- O(2×2)/Ru(0001) surface with hcp-site O at 1/4 ML coverage, C atom (in C2H5Zn; bonded to 2 H, C and Zn) of reacted ZnEt2 (split into C2H5Zn (on Ru) and C2H5 (on Ru)), adsorbed at a surface density of 0.57 × 10¹⁴ per cm²: PBEsol ΔSCF on r2SCAN+rVV10 geometries (remark: not checked against measurements; other products may be lower) core-level C 1s binding-energy shift (relative to C bonded to 2 H, C and Zn in gaseous ZnEt2, after adding the adsorbate-free surface's work function) -1.10 eV